Calculated properties

r²SCAN+D3(BJ)-ATM predicts that NaIrS2 (space group R-3m, #166) (remark: without LO-TO splitting) has a highest optical phonon frequency at Γ of 350 cm-1. DFT (PBEsol) predicts that BeZn3S3Se (space group R3m, #160) (remark: without LO-TO splitting) has a highest optical phonon frequency at Γ of 494 cm-1. DFT (PBEsol) predicts that W3VCN (space group Imm2, #44) (-3% biaxial strain in the (010) plane) (remark: without LO-TO splitting) has a highest optical phonon frequency at Γ of 839 cm-1. DFT (PBEsol) gives Ge2N2O (space group Cmc21) (remark: without LO-TO splitting) a highest optical phonon frequency at Γ of 881 cm-1. DFT (PBEsol) gives BaSiO3 (space group R-3m) (+1.2% biaxial strain in the (11-20) plane) (remark: without LO-TO splitting) a highest optical phonon frequency at Γ of 774 cm-1. r2SCAN meta-GGA gives Be3ZnS3Se (space group P3m1, #156) (remark: without LO-TO splitting) a highest optical phonon frequency at Γ of 629 cm-1. DFT (PBEsol) gives Mo3Cu2Al (space group P4/mmm, #123) (remark: without LO-TO splitting) a highest optical phonon frequency at Γ of 354 cm-1. PET-OMat-S (machine-learned potential) predicts that FePt2Cu (space group P4/mmm, #123) (remark: without LO-TO splitting) has a highest optical phonon frequency at Γ of 241 cm-1. PET-OMAD-S (machine-learned potential) gives BaAl2C2 (space group P-3m1, #164) (remark: without LO-TO splitting) a highest optical phonon frequency at Γ of 514 cm-1. DFT (PBEsol) gives ZrTaSi2 (space group P21/m) (remark: without LO-TO splitting) a highest optical phonon frequency at Γ of 432 cm-1. DFT (PBEsol) gives InAl3As2SbP (space group Pm) (on the lattice of InGa3As2SbP) (remark: without LO-TO splitting) a highest optical phonon frequency at Γ of 379 cm-1. PET-OMAD-S+D3(BJ) (machine-learned potential) predicts that C3BrN (space group P21/m) (remark: without LO-TO splitting) has a highest optical phonon frequency at Γ of 2283 cm-1. r2SCAN meta-GGA gives MgZn3Se2Te2 (space group P3m1, #156) (-2.4% biaxial strain in the (0001) plane) (remark: without LO-TO splitting) a highest optical phonon frequency at Γ of 318 cm-1. BEEF-vdW predicts that BeMgGe2As4 (space group I-42m, #121) (remark: without LO-TO splitting) has a highest optical phonon frequency at Γ of 488 cm-1. DFT (PBEsol) predicts that CdGa4Bi4Se (space group R3m, #160) (on the lattice of CdGa4Sb4Se) (remark: without LO-TO splitting) has a highest optical phonon frequency at Γ of 245 cm-1. DFT (PBEsol) gives In2Ga3P5 (space group I-4m2, #119) (remark: without LO-TO splitting) a highest optical phonon frequency at Γ of 364 cm-1. AM05 gives Mo2N (space group R-3m) (at 8 GPa) (remark: without LO-TO splitting) a highest optical phonon frequency at Γ of 670 cm-1. r2SCAN meta-GGA gives Bi2O2Se (space group I4/mmm, #139) (+1% uniaxial strain along [100]) (remark: without LO-TO splitting) a highest optical phonon frequency at Γ of 430 cm-1. MACE-MPA-0 (machine-learned potential) predicts that Ca5VO6 (space group C2/m) (+1% uniaxial strain along [010]) (remark: not the ground state; without LO-TO splitting) has a highest optical phonon frequency at Γ of 432 cm-1. DFT (PBEsol) gives chalcopyrite MgSiAs2 (space group I-42d, #122) (remark: without LO-TO splitting) a highest optical phonon frequency at Γ of 389 cm-1. DFT (PBEsol) gives Ti3NiPd2Ge3 (space group Amm2, #38) (+3% uniaxial strain along [100]) (remark: without LO-TO splitting) a highest optical phonon frequency at Γ of 282 cm-1. PET-OMat-S (machine-learned potential) predicts that BaSrCd4In2Ga2 (space group Amm2, #38) (remark: without LO-TO splitting) has a highest optical phonon frequency at Γ of 177 cm-1. HSE06 hybrid DFT predicts that Pb4MgS5 (space group R-3m, #166) (remark: without LO-TO splitting) has a highest optical phonon frequency at Γ of 287 cm-1. DFT (PBEsol) predicts that ScInSe2 (space group R-3m, #166) (remark: without LO-TO splitting) has a highest optical phonon frequency at Γ of 272 cm-1.